Q: What does transition-state theory on ωB97M-V//r2SCAN+rVV10 give for the reaction O-[C3H9Si]* + RuCpEt(CO)2 → O-Ru(C5H5)(CO)2* + [C3H9Si]Et (RuCpEt(CO)2 = dicarbonyl(cyclopentadienyl)(ethyl)ruthenium) at a full inhibitor layer of (dimethylamino)trimethylsilane (bound by SiMe3(NMe2) + H* → SiC3H9* + C2H7N; 0.7 per nm²) on methylated amorphous SiO2 with 2.8 Si-CH3/nm² and 1.4 OH/nm² (model of SiOCH) (at a gas pressure of 10 Pa, in a 1.45 nm² simulation cell) (remark: not checked against measurements; a higher saddle may lie on the way; a spectator ligand has slipped on or left its metal; one patch of a glass that a learned potential made; the slab may have a lower form; with estimated vibrations)?
A: The log k (base 10, k in s⁻¹) for the surface reaction from the adsorbed state at 250 °C is -23.2.

Q: What does transition-state theory on ωB97M-V//r2SCAN+rVV10 give for the reaction O-[C3H9Si]* + Hf(NMe2)4 → O-Hf(NMe2)3* + [C3H9Si]NMe2 (Hf(NMe2)4 = tetrakis(dimethylamido)hafnium) at a full inhibitor layer of hexamethyldisilazane (bound by SiMe3(NHSiMe3) + H* → SiC3H9* + SiC3H11N; 2.5 per nm²), less one molecule per cell, on amorphous HfO2 surface with an OH density of 6.7 nm⁻² (at a gas pressure of 10 Pa, in a 1.19 nm² simulation cell) (remark: not checked against measurements; from a constrained structure, not a true saddle; one patch of a glass that a learned potential made; other bonds change too; with estimated vibrations)?
A: The log k (base 10, k in s⁻¹) for the surface reaction from the adsorbed state at 250 °C is -0.7.